First-principles data

DD-PBE0 on HSE06 geometries gives Au on Si's site next to interstitial F in diamond cubic Si (space group Fd-3m) (charge 0, spin 1, about Cs symmetry, nucleus: Si with 4 Si at 2.36 Å, 3.71 Å from the atom with the most spin, mean of 4 alike) (remark: the ground state is unsure) a net spin on the atom (in its Voronoi cell) of 0.023 electrons.